r²SCAN+rVV10 gives F/Si(100), coverage 13.5 F nm⁻², adsorbed on the clean p(2×2) buckled-dimer reconstruction (1.18 nm² cell) (remark: a rebuilt layer, which a real surface needn't reach; from a provisional projection) a mean F-Si ICOHP for added fluorine bonded to 1 Si of -8.62 eV and an average F–Si ICOBI of added F atoms coordinated to 1 Si of 0.68.